First-principles data

When Ta at the coincidence interface of Mo(110) with bcc Ta(110) (substituting on the most open Mo site, one solute atom per 0.63 nm², matched at 9:8 surface cells, rotated by 19.5°, Ta strained by 1.1% and 1.1%) is calculated with r2SCAN (remark: not checked against measurements; an idealized interface, with no sites tried inside the Ta; an atom of the conductor has entered the other material), the energy of the segregated solute minus that of the solute on a substitutional site in bulk Mo is 0.81 eV. When a slab model of the orthorhombic Pca21 HfO2 (011) surface (free-standing, 8 cation layers) (polar axis: c, surface substitution: O by NH, 1 per face, cell area: 37 Å²) is calculated with r²SCAN+rVV10 (remark: not checked against measurements; it may have no barrier to the lower form; only metastable), the effective coordination number (ECN) in cation layer 1, counting from the positively polarised face is 5.3, the effective coordination number (ECN) in cation layer 2, counting from the positively polarised face is 6.6, the effective coordination number (ECN) in cation layer 3, counting from the positively polarised face is 6.4, the effective coordination number (ECN) in cation layer 4, counting from the positively polarised face is 6.2, the effective coordination number (ECN) in cation layer 5, counting from the positively polarised face is 6.6 and the effective coordination number (ECN) in cation layer 6, counting from the positively polarised face is 6.8. When an O atom (bonded to 2 In and 1 Ga; 3.62 Å from the defect) at interstitial H (charge -1; as a hydroxyl; nearest metals In at 2.6 Å, In at 2.8 Å, Ga at 2.9 Å, Ga at 3.0 Å and Ga at 3.4 Å) in In-Ga-O in the amorphous phase (In:Ga at. ratio 1:2) is calculated with r2SCAN (remark: not checked against measurements; a learned potential made the glass; metals trap two of the electrons, and in HSE06 such forms are almost never as stable as charge +1; without the cell's charged background, about 0.2 eV higher per unit of positive charge; with the core hole its sign may differ), the O 1s BE shift (initial state only) vs. mean O BE of the defect-free film is -0.23 eV and the initial-state oxygen 1s core-electron binding energy minus that of the same atom without the defect is -0.30 eV. We ran HSE06 on the O2 interstitial in amorphous Ga-Zn oxide with a cation ratio of Ga:Zn = 5:1 (located by a void, where at net charge 0 it sits as triplet molecular O2, one end forming a 2.46 Å Zn–O bond and the other O free of metal bonds, electron chemical potential at the CBM, referred to gaseous O2) (remark: a learned potential made the glass; not checked against measurements, and a related check on crystals missed; without dispersion; one site in one model) and found that its defect formation energy E^f[X^q] for q = 0 is 1.72 eV, its defect formation energy E^f[X^q] for q = -1 is 0.58 eV and its defect formation energy E^f[X^q] for q = -2 is -0.44 eV. We ran ωB97M(2)//PBE0-D3(BJ) on the gas-phase reaction InCl2(NHEt) → InCl2(NH2) + C2H4 (remark: not checked against measurements) and found that its reaction enthalpy change, ΔH_rxn (298 K) is 67.3 kJ/mol. When the reaction [C4H9S]* + AlCl3 → Cl* + [C4H9S]AlCl2 at a full inhibitor layer of butanethiol (bound by BuSH → C4H9S* + ½ H2; 6.1 per nm²) on bare Cu(111) (1.48 nm² cell, gas at 10 Pa) is calculated with transition-state theory on r²SCAN+rVV10 (remark: not checked against measurements; with estimated vibrations), the Arrhenius parameter E_a for the rate constant from the adsorbed state at 250 °C is 2.02 eV, the log10(A / s⁻¹) for the reaction from the adsorbed state at 250 °C is 12.7, the log10[k(250 °C)/s⁻¹] for the adsorbed precursor state reacting is -6.7, the log10(k_rev/s⁻¹) at 250 °C is 11.3 and the log10 of the reactive sticking probability at 250 °C is -20.0. When TiI4* + H* → TiI3* + HI* on TiN(100) (N/Ti termination) is calculated with optB88-vdW//rev-vdW-DF2 (remark: the same calculation in rev-vdW-DF2 missed its lab check; an adsorbed state has a lower form, perhaps behind a barrier; a lower path, on which other bonds change too, may exist; DFT didn't follow the whole path), the activation energy E_a (reference: reactants adsorbed separately) is 0.42 eV. We ran rev-vdW-DF2 on the transition state for N penetration into the Rh(110) surface (between the most favorable on-surface site and the most favorable site in the first 2.15 Å below the surface, 1.6 N atoms/nm²) and found that its maximum displacement of the host atoms is 0.91 Å and its host-lattice strain energy is 1.30 eV. When an O vacancy (charge +1; the missing O was bonded to 3 Ga; nearest metals Ga at 1.6 Å, Ga at 1.9 Å, Ga at 2.4 Å, Zn at 3.5 Å and Zn at 3.7 Å) in Ga-Zn-O in the amorphous phase (Ga:Zn at. ratio 1:2) is calculated with LAK on r²SCAN geometries (remark: not checked against measurements; a learned potential made the glass; this form is never the stable one in HSE06), the overall ESR hyperfine broadening from In, Ga and H nuclei (standard deviation σ) is 48.5 mT, the root-mean-square width of the entire electron spin resonance spectrum arising from indium, gallium and hydrogen hyperfine interactions (neglecting the nucleus that broadens it most) is 33.5 mT and the spin-density participation ratio normalised to a cell of about 160 atoms is 0.057. We ran PBEsol on P21/c-Hf0.5Zr0.5O2 (epitaxially strained to the (111) plane of the polar phase at 0% biaxial strain, in its own lowest-energy orientation, single Hf16Zr16O64 SQS) (remark: not checked against measurements; the monoclinic phase is strongly distorted) and found that its total energy difference with respect to the Pca2_1 ferroelectric film is 36.9 meV per formula unit. When tris(dimethylamino)(methyl)silane adsorbed on a-Si3N4 with an areal density of 4.3 per nm² for NH2 and 4.3 per nm² for NH (lateral cell area: 1.16 nm²) is calculated with ωB97M-V//r²SCAN+rVV10 (remark: not checked against measurements; one patch of a glass that a learned potential made; the slab has a lower form), the energy of molecular adsorption, with negative values meaning bound is -0.88 eV. When a 5-atom Al cluster on Co(0001) (unreacted with the surface) is calculated with RPBE (remark: the same calculation in r2SCAN+rVV10 missed its lab check; a larger cell may hold a lower, longer shape), the energy of the heaped or upright form less the flat-lying form is 0.69 eV. We ran optB88-vdW//rev-vdW-DF2 on CH3CH2CH2CH3(a) → CH3CH2CH2CH2(a) + H(a) on NiAl(110)-Al/Ni (remark: not checked against measurements) and found that its reaction energy with each species adsorbed separately is 0.83 eV. When the second transition state in the aqueous cleavage of the Si-C bond of Si(OH)3-C≡CH (a cluster model of a low-k film, as made or after a plasma) by HF2⁻ (3 further explicit waters, etchant at 1 mol/L, associative path; at this point: Si-C breaks) is calculated with ωB97M-V/SMD//B3LYP-D4, the Si(central)–C(leaving) Wiberg index is 0.20, the IAO charge on the central Si atom is 1.93 e and the IAO charge on the leaving C is -0.56 e. When the reaction La-O + HF → La-F + H-O of one molecule with one La-O bond in LaAlO3 glass (at one 2.53 Å bond picked for a low transition state, with the attacked La bonded to 6 O, and the leaving O to 1 Al and 3 La at angles of 96°, 98° and 174° to the bond, before the molecule comes) is calculated with r²SCAN+rVV10 (remark: a learned potential made the glass), the net charge on the attacked La by Bader partitioning is 2.14 e and the Bader charge on the leaving O atom is -1.53 e. We ran HSE06 + one-dimensional multiphonon theory on a substitutional platinum impurity at the hafnium site (Pt_Hf) in ordered Hf0.5Zr0.5O2 (#7) (spin magnetic moments of 1 and 0 μB in charge states -1 and -2, respectively, metastable in charge state -1) (remark: the host also self-traps holes; from an extrapolated curve; other routes probably dominate; near or past the s-wave limit, so it only shows fast capture; depends on where the coupling is taken; such values missed their lab check badly, and real capture can be far faster) and found that its hole capture cross-section σ_p at 300 K via direct multiphonon emission, defect charge q = -2 before capture is 3.8e-16 cm², its hole capture cross-section σ_p at 150 K via direct multiphonon emission, defect charge q = -2 before capture is 2.2e-16 cm², its hole capture cross-section σ_p at 450 K via direct multiphonon emission, defect charge q = -2 before capture is 8.2e-16 cm², its hole trapping coefficient at 300 K via direct multiphonon emission, trap charge state -2 prior to capture is 2.8e-09 cm³/s and its E_a of the hole-capture cross-section σ_p(T) around 300 K (initial charge state q = -2) is 0.04 eV. We ran harmonic transition-state theory on r²SCAN+rVV10//rev-vdW-DF2 on the reaction CNH* → CN* + H* on Al-terminated Al3Ta(110) (remark: the same calculation in rev-vdW-DF2 missed its lab check on barriers) and found that its log10(k_1/s⁻¹), forward step, T = 200 °C is 3.2, its log10(k_1/s⁻¹), forward step, T = 300 °C is 4.9, its log10(k_1/s⁻¹), forward step, T = 400 °C is 6.2 and its log10 of the reverse rate coefficient in s⁻¹ per surface site at 300 °C, for unit coverages of the reacting species is 3.4. When the gas-phase reaction SiCl(CH3)3 + Si(OH)(OSiH3)3 → Si(OH)(CH3)3 + SiCl(OSiH3)3 (second reactant: a molecular model of a lone silanol; surface modeled: silica) is calculated with ωB97M-V//ωB97X-D3(BJ) (remark: not checked against measurements), the enthalpy change from reactants to products at 298 K is 23.2 kJ/mol, the reaction free energy ΔG at 100 °C and 1 bar is 18.4 kJ/mol, the reaction free energy ΔG at 200 °C and 1 bar is 17.3 kJ/mol, the reaction free energy ΔG at 300 °C and 1 bar is 16.3 kJ/mol and the reaction free energy ΔG at 400 °C and 1 bar is 15.4 kJ/mol. When the reaction Cl* + H* → HCl(g) (recombinative desorption) at neighbouring atoms of two dimers in one row (Si-Cl and Sn-H) on otherwise clean Si(001)-(2×1) surface (2.36 nm² slab cell) is calculated with r²SCAN+rVV10 (remark: the saddle may be that of another motion), the d(Cl–H) at the TS (bond formed) is 1.30 Å, the d(Sn–H) at the TS (bond cleaved) is 2.84 Å, the d(Si–Cl) at the TS (bond cleaved) is 3.36 Å and the ν_i(TS), lower bound is 21 cm-1. We ran r2SCAN on an In atom (with a share of the trapped electrons; neighbours O at 2.06, 2.21 and 2.24 Å; nearest metal In at 2.84 Å; 4.22 Å from the defect) at interstitial H (charge -1; as a hydroxyl; nearest metals Zn at 2.4 Å, In at 2.6 Å, In at 2.6 Å, In at 3.0 Å and In at 3.0 Å) in non-crystalline In–Ga–Zn oxide with [In]:[Ga]:[Zn] = 4:2:3 (remark: a learned potential made the glass; it may ionize in a larger cell; metals trap two of the electrons, and in HSE06 such forms are almost never as stable as charge +1; includes a lasting rearrangement of the glass) and found that its gain ΔN_s in sphere-integrated s-state occupation, referenced to the same atom in the defect-free system is 0.22. We ran r2SCAN on a substitutional silicon impurity at the zinc site (Si_Zn) in zinc oxide (ZnO) (charge +2, atom: O with 1 Si at 1.66 Å and 3 Zn at 2.14 to 2.15 Å, 1.7 Å from the defect) and found that its QTAIM atomic charge of O in the ground state is -1.49 e and its O Bader charge variation ΔQ with respect to the perfect lattice is -0.22 e. When an In atom (neighbours O at 2.06, 2.12, 2.12, 2.13 and 2.21 Å; H at 2.14 Å; nearest metal Zn at 3.03 Å; 2.14 Å from the defect) at an O vacancy holding two H (charge +1; as two H on metals; the missing O was bonded to 2 In and 2 Zn; nearest metals In at 2.0 Å, In at 2.2 Å, Zn at 2.2 Å, Zn at 2.3 Å and Ga at 3.4 Å) in amorphous InGaZnO4 of low density (5.24 g/cm³) is calculated with HSE06 on r²SCAN geometries (remark: a learned potential made the glass; this form is never the stable one in HSE06), the s contribution to the local spin moment in the PAW sphere is -0.002 electrons, the atomic p spin population (PAW sphere) is -0.002 electrons and the d spin density integrated over the atom's PAW sphere is 0.000 electrons. When the gas-phase dissociation Y(MeCp) → Y + MeCp is calculated with r²SCAN-D4//ωB97X-D3(BJ) (remark: not checked against measurements; a ground state's spin is unsure; an atom's spin-orbit lowering may be too small), the bond dissociation energy (BDE) at 0 K is 3.61 eV. When adsorbed Ti(CH2) on the silicon-terminated (210) surface of TiSi (indexed with b < c < a) is calculated with r²SCAN+rVV10//rev-vdW-DF2 (remark: the same calculation in rev-vdW-DF2 missed its lab check), the energy of formation from Ti(s), CH4(g) and H2(g) is 1.41 eV.